Calculated properties

r2SCAN+rVV10//rev-vdW-DF2 run on dissociation of adsorbed CH2CHCH into adsorbed CH2CHC and H on Pt(111) (remark: not checked against measurements) finished: surface reaction energy ΔE, each adsorbate in its own cell = -0.28 eV
optB88-vdW//rev-vdW-DF2 run on the reaction CCOH* → CCO* + H* on Al/Cu-terminated η2-CuAl(001) (axes b < c < a) (remark: not checked against measurements) finished: surface reaction energy ΔE, each adsorbate in its own cell = -0.79 eV
rev-vdW-DF2 run on CH3C(O)CHC(CH2)O elimination step Rh(CH3C(O)CHC(CH2)O)(acac)2* ⟶ Rh(acac)2* + CH3C(O)CHC(CH2)O* on a Rh(100) slab, acac: acetylacetonate (remark: this method puts whole depositions too far uphill) finished: surface reaction energy ΔE, each adsorbate in its own cell = -0.27 eV
optB88-vdW//rev-vdW-DF2 run on the reaction CCCHCCC* → CCHCC* + C2* on Al/Ir-terminated IrAl(110) precovered with 15.6 Al per nm², 1.02 nm² cell (remark: not checked against measurements; the surface itself rearranges; an adsorbed state may be short-lived) finished: surface reaction energy ΔE, each adsorbate in its own cell = 0.56 eV
RPBE//rev-vdW-DF2 run on reaction HCl* + O* → OH* + Cl* on Si-terminated ZrSi2(021) (axes c < a < b) (remark: not checked against measurements) finished: surface reaction energy ΔE, each adsorbate in its own cell = -1.38 eV
RPBE//rev-vdW-DF2 run on reaction HfCpCl2* → HfCpCl* + Cl* on Hf/N-terminated HfN(100) (remark: this method puts whole depositions too far uphill) finished: surface reaction energy ΔE, each adsorbate in its own cell = -0.15 eV
RPBE//rev-vdW-DF2 run on the reaction BH3* → BH2* + H* on Mo(110) precovered with 2.7 N(CH3)2 per nm², 1.12 nm² cell (remark: not checked against measurements) finished: surface reaction energy ΔE, each adsorbate in its own cell = -0.27 eV
RPBE//rev-vdW-DF2 run on reaction Ru(cymene)(chd)* → Ru(chd)* + cymene* on Ru(10-11), chd: 1,3-cyclohexadiene, cymene: p-cymene (remark: this method puts whole depositions too far uphill; an adsorbate's ring lies on the surface, and has nearly left its metal) finished: surface reaction energy ΔE, each adsorbate in its own cell = -2.82 eV
RPBE//rev-vdW-DF2 run on bond-breaking step CH3OH* → CH3O* + hydrogen adatom on iridium (111) with a preadsorbed PF3 density of 2.9 nm⁻², 1.03 nm² cell (remark: not checked against measurements) finished: surface reaction energy ΔE, each adsorbate in its own cell = 0.42 eV
RPBE//r2SCAN+rVV10 run on otherwise H-covered diamond(111), reaction BH2* → BH* + H* (decomposition of an adsorbed fragment; the group's H moves to a surface C atom that is two bonds from its site) at two neighbouring top atoms (C-BH2 and bare C), 0.88 nm² cell (remark: not checked against measurements) finished: total-energy change on reaction = 0.18 eV
RPBE//rev-vdW-DF2 run on the reaction cyclo[CH2CH2CH2CHCH]* → cyclo[CH2CH2CHCHCH]* + H* on Si/Ti-terminated C54-TiSi2(131) (axes a < b < c) (remark: not checked against measurements) finished: surface reaction energy ΔE, each adsorbate in its own cell = 0.51 eV
r2SCAN+rVV10 run on Ge(100)-(2×1):Br with one Br on each dimer atom, etch step (*Ge)2(*GeBr)GeBr + F(g) → (*Ge)2GeBrF + *GeBr• (F• breaking the Ge-Ge dimer bond), 1.28 nm² cell (remark: not checked against measurements) finished: product energy with respect to the separated reactants = -2.80 eV, lowest reaction energy found among the sites, separated reactants to product = -3.24 eV